{"compound": "tetragonal FeAu5Ag2", "space_group": "I4/mmm", "method": "PBEsol", "mean density of states in a window of roughly ±0.2 eV centred on E_F [states/eV per atom]": 0.707, "spin polarization around the Fermi energy [%]": -61.01, "largest atomic spin magnetic moment [Bohr magnetons]": 3.088, "MAE (positive for easy axis) [meV per atom]": -0.009, "MAE density (easy axis if positive) [MJ/m³]": -0.088, "M_orb for the most magnetic atomic species [Bohr magnetons]": 0.028}
{"compound": "cubic SbTe", "space_group": "Fm-3m", "system": "constrained to the AsTe lattice", "method": "HSE06", "mean density of states in a window of roughly ±0.2 eV centred on E_F [states/eV per atom]": 0.437, "⟨v_F⟩ [10⁵ m/s]": 17.18}
{"compound": "cubic Ti6PtIn", "space_group": "Pm-3", "system": "at 6 GPa", "method": "rev-vdW-DF2", "mean density of states in a window of roughly ±0.2 eV centred on E_F [states/eV per atom]": 1.172}
{"compound": "trigonal Rh2Cd3", "space_group": "P-3m1", "method": "PBEsol", "mean density of states in a window of roughly ±0.2 eV centred on E_F [states/eV per atom]": 0.393, "G_VRH [GPa]": 38.86, "Young's modulus E in the Hill approximation [GPa]": 105.1, "elastic stiffness c11 [GPa]": 171.4, "elastic stiffness c12 [GPa]": 109.1, "elastic stiffness c13 [GPa]": 65.85}
{"compound": "Ca2Ir2Pb", "space_group": "Immm", "method": "LDA", "mean density of states in a window of roughly ±0.2 eV centred on E_F [states/eV per atom]": 0.533}
{"compound": "tetragonal Mn2AlZn", "space_group": "P4/mmm", "method": "AM05", "mean density of states in a window of roughly ±0.2 eV centred on E_F [states/eV per atom]": 0.605, "⟨v_F⟩ [10⁵ m/s]": 3.399, "spin polarization around the Fermi energy [%]": -31.48, "largest atomic spin magnetic moment [Bohr magnetons]": 2.509}
{"compound": "hexagonal Nb4Al3", "space_group": "P6/mmm", "method": "LDA", "mean density of states in a window of roughly ±0.2 eV centred on E_F [states/eV per atom]": 0.949}
{"compound": "trigonal Zr3S2Se2Te2", "space_group": "P3m1", "method": "HSE06+D3(BJ)", "mean density of states in a window of roughly ±0.2 eV centred on E_F [states/eV per atom]": 0.199}
{"compound": "rhombohedral Ti2Zr2CN3", "space_group": "R-3m", "method": "vdW-DF-cx", "mean density of states in a window of roughly ±0.2 eV centred on E_F [states/eV per atom]": 0.341}
{"compound": "tetragonal MoCrPt6", "space_group": "P4/mmm", "system": "under biaxial strain of +1% in the (100) plane", "method": "BEEF-vdW", "mean density of states in a window of roughly ±0.2 eV centred on E_F [states/eV per atom]": 0.877, "spin polarization around the Fermi energy [%]": 47.01, "largest atomic spin magnetic moment [Bohr magnetons]": 3.240}
{"compound": "rhombohedral CoAg6", "space_group": "R-3m", "method": "PBEsol", "mean density of states in a window of roughly ±0.2 eV centred on E_F [states/eV per atom]": 0.861, "spin polarization around the Fermi energy [%]": -65.86, "largest atomic spin magnetic moment [Bohr magnetons]": 1.729}
{"compound": "tetragonal SrPd2Pb2", "space_group": "P4/nmm", "method": "optB86b-vdW", "mean density of states in a window of roughly ±0.2 eV centred on E_F [states/eV per atom]": 0.561}
{"compound": "rocksalt zinc(II) selenide", "method": "r2SCAN", "mean density of states in a window of roughly ±0.2 eV centred on E_F [states/eV per atom]": 0.268, "⟨v_F⟩ [10⁵ m/s]": 4.253}
{"compound": "rhombohedral Hf2MnCo3", "space_group": "R-3m", "method": "LDA", "mean density of states in a window of roughly ±0.2 eV centred on E_F [states/eV per atom]": 1.114, "spin polarization around the Fermi energy [%]": 7.98, "G_VRH [GPa]": 98.94, "Young's modulus E in the Hill approximation [GPa]": 258.5, "elastic stiffness c11 [GPa]": 364.2, "elastic stiffness c12 [GPa]": 123.1}
{"compound": "orthorhombic CuCo5", "space_group": "Cmmm", "system": "under biaxial strain of +0.75% in the (100) plane", "method": "r2SCAN", "mean density of states in a window of roughly ±0.2 eV centred on E_F [states/eV per atom]": 0.677, "spin polarization around the Fermi energy [%]": -61.27, "largest atomic spin magnetic moment [Bohr magnetons]": 1.993, "energy relative to the unstrained structure [meV per atom]": 0.974, "average of the two in-plane principal stresses (tension taken as positive) [GPa]": 1.838}
{"compound": "hexagonal diplatinum silicide", "space_group": "P-62m", "system": "[0001]–[1-100] shear strain: +3.38%", "method": "LAK", "mean density of states in a window of roughly ±0.2 eV centred on E_F [states/eV per atom]": 0.197}
{"compound": "tetragonal Co2HfSi2", "space_group": "I4/mmm", "system": "+3% axial strain in the [110] direction", "method": "r2SCAN", "mean density of states in a window of roughly ±0.2 eV centred on E_F [states/eV per atom]": 0.518, "energy relative to the unstrained structure [meV per atom]": 11.20, "uniaxial stress (tension positive) [GPa]": 8.519}
{"compound": "hexagonal Ta4Mo3", "space_group": "P6/mmm", "method": "vdW-DF-cx", "mean density of states in a window of roughly ±0.2 eV centred on E_F [states/eV per atom]": 0.936}
{"compound": "NiAgSn8", "space_group": "C222", "method": "r2SCAN", "mean density of states in a window of roughly ±0.2 eV centred on E_F [states/eV per atom]": 0.396}
{"compound": "tetragonal Gd2Ag2In", "space_group": "P4/mbm", "method": "PBEsol", "mean density of states in a window of roughly ±0.2 eV centred on E_F [states/eV per atom]": 0.857, "spin polarization around the Fermi energy [%]": -13.85, "G_VRH [GPa]": 28.61, "Young's modulus E in the Hill approximation [GPa]": 75.64, "elastic stiffness c11 [GPa]": 104.8, "elastic stiffness c12 [GPa]": 50.33}
{"compound": "NaCa2Ga4", "space_group": "Immm", "method": "PBEsol", "mean density of states in a window of roughly ±0.2 eV centred on E_F [states/eV per atom]": 0.435}
{"compound": "VNi4S4", "space_group": "I-42m", "method": "BLYP", "mean density of states in a window of roughly ±0.2 eV centred on E_F [states/eV per atom]": 1.038}
{"compound": "TiCrAs2", "space_group": "Pmc21", "method": "BLYP", "mean density of states in a window of roughly ±0.2 eV centred on E_F [states/eV per atom]": 0.746, "spin polarization around the Fermi energy [%]": -11.51, "largest atomic spin magnetic moment [Bohr magnetons]": 2.139}
{"compound": "MnFe7", "space_group": "I4/mmm", "system": "+5.4% shear strain between [100] and [001]", "method": "r2SCAN", "mean density of states in a window of roughly ±0.2 eV centred on E_F [states/eV per atom]": 0.400, "spin polarization around the Fermi energy [%]": -2.89, "largest atomic spin magnetic moment [Bohr magnetons]": 2.542}
{"compound": "rhombohedral PdPt6", "space_group": "R-3m", "method": "PBEsol", "mean density of states in a window of roughly ±0.2 eV centred on E_F [states/eV per atom]": 0.942}
{"compound": "VCu", "space_group": "P4/mmm", "method": "r2SCAN", "mean density of states in a window of roughly ±0.2 eV centred on E_F [states/eV per atom]": 1.192, "⟨v_F⟩ [10⁵ m/s]": 3.798, "elastic stiffness c11 [GPa]": 247.2, "elastic stiffness c12 [GPa]": 92.93, "elastic stiffness c13 [GPa]": 190.2, "elastic stiffness c33 [GPa]": 204.2}
{"compound": "rhombohedral ordered Ge0.125Si0.875", "space_group": "R-3m", "method": "MS2", "mean density of states in a window of roughly ±0.2 eV centred on E_F [states/eV per atom]": 0.431}
{"compound": "tetragonal CrFePt6", "space_group": "P4/mmm", "method": "WC", "mean density of states in a window of roughly ±0.2 eV centred on E_F [states/eV per atom]": 1.214, "spin polarization around the Fermi energy [%]": 32.73, "largest atomic spin magnetic moment [Bohr magnetons]": 3.349}
{"compound": "orthorhombic V3GeN", "space_group": "Cmcm", "method": "r2SCAN", "mean density of states in a window of roughly ±0.2 eV centred on E_F [states/eV per atom]": 0.704}
{"compound": "Cu3Au-type Pt3Sn", "system": "+2% axial strain in the [111] direction", "method": "revTPSS", "mean density of states in a window of roughly ±0.2 eV centred on E_F [states/eV per atom]": 0.308, "⟨v_F⟩ [10⁵ m/s]": 3.071, "energy relative to the unstrained structure [meV per atom]": 4.390, "uniaxial stress (tension positive) [GPa]": 4.453}
{"compound": "tetragonal TaRuCo2", "space_group": "I4/mmm", "method": "MVS", "mean density of states in a window of roughly ±0.2 eV centred on E_F [states/eV per atom]": 0.843, "⟨v_F⟩ [10⁵ m/s]": 2.944}
{"compound": "tetragonal Ti2ZrCo3", "space_group": "P4/mmm", "system": "constrained to the Hf2ZrCo3 lattice", "method": "LDA", "mean density of states in a window of roughly ±0.2 eV centred on E_F [states/eV per atom]": 1.303, "largest atomic spin magnetic moment [Bohr magnetons]": 0.000}